Simulation summary

| Formula | Symmetry | System | Theory | Remark | Result |
|---|---|---|---|---|---|
| CsKH6SnO6 | R3 | - | MACE-MPA-0 (machine-learned potential) | - | volume 13 Å3/atom |
| Cd4STe3 | Pmm2 | - | PET-OMat-S+D3(BJ) (machine-learned potential) | - | volume 32 Å3/atom |
| tetragonal Pt₂LaGeSi | P4/nmm | (100) surface plane, d_slab = 8.7 Å | GGA-PBEsol | - | electronic density of states near the Fermi level (within about 0.2 eV) 0.376 states/eV per atom |
| hexagonal InNbTiC | P6̄m2 | Pb_In defect (next to 6 In and 6 Nb), 1/8 substitution | GGA-PBEsol | - | substitution energy E_sub 0.6 eV |
| rhombohedral CoPtOSe | R3m | (112̄0) surface plane, d_slab = 6.3 Å | revPBE | - | ionisation energy 4.8 eV |
| C11b AlCr₂ | I4/mmm | (100) surface plane, d_slab = 5.8 Å | GGA-PBEsol | doubtful | surface energy per unit area 3.1 J m-2 |
| trigonal SnSi₂C₃ | P3m1 | - | GGA-PBE | - | lattice parameter a 3.264 Å; cell length c 8.051 Å |
| tetragonal PbCaBa₂O | P4/mmm | - | revPBE+D3(BJ) | doubtful: the cell and its end members may not have kept one structure | ΔH_mix relative to Ba₃PbO (Pm3̄m) and Ca₃PbO (Pm3̄m) 75.81 meV atom⁻¹ |